ScZn5 (space group P6/mmm) by DFT (r2SCAN) (remark: doubtful: it includes the strain energy of another functional's geometry) -> ΔH$_{f}$ -0.25 eV per atom
Au4 Pt1 Sc5 (space group P4/mmm) by PET-OMat-S (machine-learned potential) -> ΔH$_{f}$ -0.89 eV per atom
C$_{16}$H$_{15}$ (space group P$\bar{1}$) by rVV10 -> ΔH$_{f}$ -0.13 eV per atom
Ag3CuY4Te8 (space group P-4) by PET-OMat-S+D3(BJ) (machine-learned potential) -> ΔH$_{f}$ -0.64 eV per atom
Cr1 Mo2 N5 W2 (space group P3m1) by DFT (PBEsol) -> ΔH$_{f}$ -0.48 eV per atom
Cr3 Sn1 (space group Pm$\bar{3}$n) by hybrid DFT (HSE06) -> ΔH$_{f}$ 1.14 eV per atom
Co5 Cu2 (space group Immm) by BEEF-vdW (remark: doubtful: it includes the strain energy of another functional's geometry) -> ΔH$_{f}$ 0.12 eV per atom
As2 Ba4 S1 (space group Fd$\bar{3}$m) by hybrid DFT (HSE06) -> ΔH$_{f}$ -1.48 eV per atom
Cl6 Cs1 Ta1 (space group C2/m) by PET-OMat-S (machine-learned potential) -> ΔH$_{f}$ -1.79 eV per atom [measured: Cl6 Cs1 Ta1 (phase not stated): formation enthalpy = -1410 kJ/mol (single crystal, 298 K)]
F1 La2 N1 Se1 (space group C2/m) by PET-MAD-S 1.6 (machine-learned potential) -> ΔH$_{f}$ -2.74 eV per atom
C$_{6}$H$_{5}$IN$_{2}$ (space group P$\bar{1}$) by r²SCAN+D3(BJ) -> ΔH$_{f}$ -0.03 eV per atom
Ac2 Na1 Ru1 Se6 (space group Fm$\bar{3}$m) by hybrid DFT (HSE06) (remark: not the ground state; doubtful: it includes the strain energy of another functional's geometry) -> ΔH$_{f}$ -1.09 eV per atom
Ge3 Mn2 Pt1 Sc3 (space group Amm2), spins ferromagnetic by DFT (r2SCAN) -> ΔH$_{f}$ -0.86 eV per atom
Ge1 Nb2 Pd2 Si1 (space group Pmc2$_{1}$) by r²SCAN+D3(BJ)-ATM (remark: doubtful: it includes the strain energy of another functional's geometry) -> ΔH$_{f}$ -0.64 eV per atom
Ga1 Hf4 N2 Zn1 (space group P$\bar{6}$m2) by hybrid DFT (HSE06) (remark: doubtful: it includes the strain energy of another functional's geometry) -> ΔH$_{f}$ -1.15 eV per atom
Ag1 Al1 S2 (space group Amm2) by DFT (r2SCAN) -> ΔH$_{f}$ -0.75 eV per atom
Mo8 Ta1 W2 (space group C2/m) by optB86b-vdW (remark: doubtful: it includes the strain energy of another functional's geometry) -> ΔH$_{f}$ -0.05 eV per atom
Cd4La3LuPd8 (space group R-3m) by DFT (PBEsol) -> ΔH$_{f}$ -0.63 eV per atom
Al4 Co2 Mn1 (space group I4mm) by hybrid DFT (HSE06) (remark: not the ground state; doubtful) -> ΔH$_{f}$ 0.22 eV per atom
Au1 B4 Mg1 (space group P6/mmm) by RPA@r²SCAN -> ΔH$_{f}$ 0.25 eV per atom
Al1 Ti5 Zn2 (space group I4/mmm) by r²SCAN+SOC (remark: doubtful: it includes the strain energy of another functional's geometry) -> ΔH$_{f}$ -0.26 eV per atom
N4 Sc3 Zr2 (space group R$\bar{3}$m) by hybrid DFT (HSE06) -> ΔH$_{f}$ -1.80 eV per atom
Cd2 Ge2 Se1 Te3 (space group P3m1) by MS-B86bl (remark: doubtful: it includes the strain energy of another functional's geometry) -> ΔH$_{f}$ -0.05 eV per atom
Cs1 Fe1 Mn1 O6 (space group P$\bar{3}$1c) by DFT (r2SCAN) (remark: not the ground state) -> ΔH$_{f}$ -1.33 eV per atom